Simulation summary

Zr4AuIn3 (P4/mmm, no. 123), Na_Zr defect (next to 8 In and 4 Zr), 1 of 16 replaced; r²SCAN+SOC (remark: doubtful: it includes the strain energy of another functional's geometry); substitution energy 1.08 eV
PtTe5 (P2/m, no. 10); vdW-DF3-opt2; density of states within about 0.2 eV of the Fermi level 0.276 states/eV per atom
Ca3Nb3Ir6AlZn2 (F222, no. 22); r²SCAN-L (remark: doubtful: it includes the strain energy of another functional's geometry); energy of mixing from CaNbIr2Al and CaNbIr2Zn in the I-4m2 structure -6.280 meV/atom
Sc2Pd5PtSi (Cm, no. 8); SevenNet-l3i5 (machine-learned potential); volume 16.8 Å³/atom
Rb2PdO2 (Immm), (010) surface, 9.2 Å film; r²SCAN; surface energy 0.99 J/m2
Mg2Pd3Sb (C2/m, no. 12); r²SCAN; computed band gap 0.00 eV
Hf2Zr2SnSe10 (P-3m1, no. 164), V_Zr^0 defect, pure-element reservoirs, 45-atom supercell; rev-vdW-DF2; formation energy 7.30 eV
Sr3Ga3Ge2TaO14 (P321, no. 150), In_Ge defect, 1 of 4 replaced; DFT-LDA; net spin moment of the cell 1 μB; largest spin moment on one atom 0.247 μB